Calculated properties

1. MgAl2 [I41/amd]: r2SCAN meta-GGA phonon-limited resistivity at 300 K 5.8 μΩ cm
2. Zr₂NiP [P2₁/m]: r2SCAN meta-GGA phonon-limited resistivity at 300 K 44.0 μΩ cm
3. MnCoAl2 [P4/mmm]: DFT (PBEsol) phonon-limited resistivity at 300 K 9.9 μΩ cm
4. Y4Ga6Al7 [Im-3m]: r2SCAN meta-GGA phonon-limited resistivity at 300 K 26.0 μΩ cm
5. Sr2Pt2Cu [Immm]: r2SCAN meta-GGA phonon-limited resistivity at 300 K 13.0 μΩ cm
6. Li₂PdGa [F4̄3m]: r2SCAN meta-GGA phonon-limited resistivity at 300 K 8.8 μΩ cm
7. DyCuCd [P-62m]: r2SCAN meta-GGA phonon-limited resistivity at 300 K 24.0 μΩ cm
8. Hf₃Cu₄Ge₂ [P6̄2m]: r2SCAN meta-GGA phonon-limited resistivity at 300 K 61.0 μΩ cm
9. SrPtSi [P2₁3]: PBEsol + SOC phonon-limited resistivity at 300 K 29.0 μΩ cm
10. Sc₆Te₂S [C2/m]: r2SCAN meta-GGA phonon-limited resistivity at 300 K 86.0 μΩ cm
11. MgPt₅As [P4/mmm]: PBEsol + SOC phonon-limited resistivity at 300 K 22.0 μΩ cm
12. TaB₂ [I4₁/amd]: PBEsol + SOC phonon-limited resistivity at 300 K 8.9 μΩ cm; vs experiment: TaB2 (P6/mmm): resistivity 14 μΩ cm (298 K, probably sintered sample)
13. ScRhGa₅ [P4/mmm]: r2SCAN meta-GGA phonon-limited resistivity at 300 K 17.0 μΩ cm
14. LaCoNiAs2 [P4/nmm]: r2SCAN meta-GGA phonon-limited resistivity at 300 K 37.0 μΩ cm
15. Pd₃Ga₇ [Im3̄m]: r2SCAN meta-GGA phonon-limited resistivity at 300 K 18.0 μΩ cm
16. CoPt₅ [P4/mmm]: DFT (PBEsol) phonon-limited resistivity at 300 K 12.0 μΩ cm
17. Fe₃Ge [Fm3̄m]: DFT (PBEsol) phonon-limited resistivity at 300 K 11.0 μΩ cm
18. AgZnAl₂ [R3̄m]: r2SCAN meta-GGA phonon-limited resistivity at 300 K 7.9 μΩ cm
19. LaMg₆Zn₆ [Immm]: r2SCAN meta-GGA phonon-limited resistivity at 300 K 12.0 μΩ cm
20. Sr₃Al₂Sn₂ [Immm]: PBEsol + SOC phonon-limited resistivity at 300 K 61.0 μΩ cm
21. Sc₂PtAuGe₂ [P3m1]: r2SCAN meta-GGA phonon-limited resistivity at 300 K 26.0 μΩ cm
22. CaGe₃ [I4/mmm]: r2SCAN meta-GGA phonon-limited resistivity at 300 K 52.0 μΩ cm
23. D022 TaGa₃: r2SCAN meta-GGA phonon-limited resistivity at 300 K 28.0 μΩ cm
24. PdAuBi₂ [P3̄m1]: r2SCAN meta-GGA phonon-limited resistivity at 300 K 17.0 μΩ cm